At the PBE level, monoclinic GeSi11 (No. 8) (+3.6% (001) biaxial strain) shows a unit cell dimension a of 13.35 Å, a b lattice parameter of 4.029 Å, a c-axis length of 10.82 Å, a mass per unit volume of 2.418 g/cm3, a nearest-neighbor distance averaged over all atoms of 2.397 Å and a shortest Ge nearest-neighbour distance of 2.443 Å.
According to r2SCAN, rhombohedral TaHf3N4 (No. 166) (at p = 1.5 GPa) has a unit cell dimension a of 3.177 Å, a mass per unit volume of 14.23 g/cm3, a nearest-neighbor distance averaged over all atoms of 2.237 Å and a mean distance between the hafnium site and the 6 closest atoms of 2.249 Å.
According to PBEsol, tetragonal ordered InP0.5As0.5 (No. 115) has a unit cell dimension a of 4.228 Å, a c-axis length of 5.977 Å, a mass per unit volume of 5.214 g/cm3, a nearest-neighbor distance averaged over all atoms of 2.575 Å, a shortest P nearest-neighbour distance of 2.560 Å and a longest P bond length in the first coordination shell of 2.560 Å.
At the PBEsol level, orthorhombic KCoO2 (No. 67) (+2% (110) biaxial strain) shows a unit cell dimension a of 5.410 Å, a b lattice parameter of 5.260 Å, a c-axis length of 8.045 Å, a mass per unit volume of 3.772 g/cm3, a nearest-neighbor distance averaged over all atoms of 2.036 Å and a shortest Co nearest-neighbour distance of 1.742 Å. As measured, unstrained KCoO2 (tetragonal, P4/nmm) has a density of 3.65 g/cm³ (powder, directly measured, not X-ray density).
According to r2SCAN, HfZrGe2O8 (I-4) (-2% biaxial strain in the (001) plane) has a unit cell dimension a of 4.765 Å, a c-axis length of 10.73 Å, a mass per unit volume of 7.404 g/cm3, a nearest-neighbor distance averaged over all atoms of 1.816 Å, a shortest Ge nearest-neighbour distance of 1.760 Å and a longest Ge bond length in the first coordination shell of 1.760 Å.
According to PBEsol, monoclinic FeOsBi2I2 (No. 10) (+3% (100) biaxial strain) has a unit cell dimension a of 5.678 Å, a b lattice parameter of 3.909 Å, a c-axis length of 6.678 Å, a mass per unit volume of 10.31 g/cm3, a nearest-neighbor distance averaged over all atoms of 2.640 Å and a shortest Fe nearest-neighbour distance of 2.580 Å.
According to PBE, Pb2AlTaO6 (P4/mmm) (-0.5% biaxial strain in the (001) plane) has a unit cell dimension a of 3.967 Å, a c-axis length of 7.941 Å, a mass per unit volume of 9.547 g/cm3, a nearest-neighbor distance averaged over all atoms of 2.105 Å, a shortest Pb nearest-neighbour distance of 2.622 Å and a longest Pb bond length in the first coordination shell of 3.004 Å.
According to PBEsol, rocksalt titanium carbide (at p = 7.5 GPa) has a unit cell dimension a of 4.255 Å, a mass per unit volume of 5.164 g/cm3, a nearest-neighbor distance averaged over all atoms of 2.127 Å, a shortest C nearest-neighbour distance of 2.127 Å, a longest C bond length in the first coordination shell of 2.127 Å and a volumetric strain of -2.627 %. Experimentally, TiC (Fm-3m) at ambient pressure has a density of 4.92 g/cm³ (298 K). Experimentally, TiC (NaCl type, Fm-3m) at ambient pressure has a = 4.33 Å (powder, ball-milled 5 h, nominal composition Ti55C45, XRD).
At the PBE level, hexagonal manganese antimonide (-1% (0001) biaxial strain) shows a unit cell dimension a of 4.052 Å, a c-axis length of 5.634 Å, a mass per unit volume of 7.325 g/cm3, a nearest-neighbor distance averaged over all atoms of 2.731 Å, a shortest Mn nearest-neighbour distance of 2.731 Å and a longest Mn bond length in the first coordination shell of 2.817 Å. Measurements on unstrained MnSb (NiAs type, P63/mmc) find a = 4.12, c = 5.78 Å (composition may deviate from nominal) and a density of 6.86 g/cm³.
According to r2SCAN+D3(BJ), TaW3S8 (Pmm2) has a unit cell dimension a of 3.210 Å, a b lattice parameter of 12.27 Å, a c-axis length of 5.566 Å, a mass per unit volume of 7.494 g/cm3, a nearest-neighbor distance averaged over all atoms of 2.413 Å and a shortest W nearest-neighbour distance of 2.407 Å.
According to PBE, hexagonal In6GeS (No. 187) has a unit cell dimension a of 4.906 Å, a c-axis length of 12.23 Å, a mass per unit volume of 5.166 g/cm3, a nearest-neighbor distance averaged over all atoms of 2.756 Å, a shortest Ge nearest-neighbour distance of 2.781 Å and a longest Ge bond length in the first coordination shell of 2.833 Å.
At the PBE level, hexagonal Tm2Mn12GaGe11 (No. 183) shows a unit cell dimension a of 5.165 Å and a c-axis length of 16.26 Å.